## Cu2HgSnTe4 (I-42m), Re_Hg, 1/4 substitution
PBEsol results
remark: doubtful: it includes the strain energy of another functional's geometry
substitution energy: 3.14 eV